First-principles data

compound, space group, system, theory, remark, result, lab value
W4MoN5, Cm, +2% uniaxial strain along [100], WC, -, electronic DOS in a window of about ±0.2 eV centered on the Fermi energy 0.554 states/eV per atom, -
Ti2SbP2, "P63/mmc, no. 194", -, rev-vdW-DF2, doubtful, electronic DOS in a window of about ±0.2 eV centered on the Fermi energy 0.298 states/eV per atom, -
ordered In0.75Ga0.25Sb, "P3m1, no. 156", -, RPBE, doubtful, electronic DOS in a window of about ±0.2 eV centered on the Fermi energy 0.025 states/eV per atom, -
ScMg2, "P63/mmc, no. 194", constrained to the Mg2Y lattice, TPSS, -, electronic DOS in a window of about ±0.2 eV centered on the Fermi energy 1.163 states/eV per atom, -
TiZrN, "Pmn21, no. 31", -, PBEsol, -, electronic DOS in a window of about ±0.2 eV centered on the Fermi energy 0.506 states/eV per atom, -
Co6Ge2Si, "P-6, no. 174", -, r2SCAN, -, electronic DOS in a window of about ±0.2 eV centered on the Fermi energy 0.767 states/eV per atom; near-EF spin polarization -62.03 %; highest spin moment of any atom 1.350 Bohr magnetons, -
ScCd2SbO6, Fm-3m, -, PBEsol, doubtful, electronic DOS in a window of about ±0.2 eV centered on the Fermi energy 0.035 states/eV per atom, -
Nb4Cr2C3, "P-3m1, no. 164", -, PBE, doubtful, electronic DOS in a window of about ±0.2 eV centered on the Fermi energy 0.666 states/eV per atom, -
full-Heusler Co2MnSi, -, external pressure of 2.5 GPa, PBE, -, electronic DOS in a window of about ±0.2 eV centered on the Fermi energy 0.312 states/eV per atom; Fermi velocity averaged over the Fermi surface 5.037 10⁵ m/s; near-EF spin polarization 99.83 %; highest spin moment of any atom 2.891 Bohr magnetons, "Co2MnSi (L21, Fm-3m) at ambient pressure: ordered moment = 3.6 μB (for Mn)"
CoAgK2F6, "Fm-3m, no. 225", +1% isotropic strain within the (001) plane, PBEsol, "doubtful: the cells may differ in a second way, such as a distortion that only some of them made, so their differences needn't come from the stated change", electronic DOS in a window of about ±0.2 eV centered on the Fermi energy 0.946 states/eV per atom; near-EF spin polarization -70.86 %; highest spin moment of any atom 2.741 Bohr magnetons, -
ZrTaC2, R-3m, -, PBEsol, -, electronic DOS in a window of about ±0.2 eV centered on the Fermi energy 0.262 states/eV per atom, -
Si2CSn, "Pmm2, no. 25", external pressure of 12 GPa, r2SCAN+rVV10, -, electronic DOS in a window of about ±0.2 eV centered on the Fermi energy 0.222 states/eV per atom; Fermi velocity averaged over the Fermi surface 9.179 10⁵ m/s, -